InGaZnO4 (P2/m), vacancy of In next to interstitial H, Ga and Zn ordered in rows, charge -2, on the In site with 6 O at 2.15 to 2.21 Å, atom: O with 1 Zn at 1.89 Å and 2 In at 2.06 Å, 2.4 Å from the defect | r²SCAN ΔSCF (remark: such values missed their lab check) | ΔEB(O 1s) relative to the same site in the perfect lattice: -1.59 eV | O 1s BE shift referenced to the mean over O sites in the pristine host: -1.82 eV | initial-state O 1s binding-energy shift with respect to the corresponding site in the pristine crystal: -1.71 eV | ΔEB(O 1s) due to final-state effects (vs. the same site in the pristine host): 0.12 eV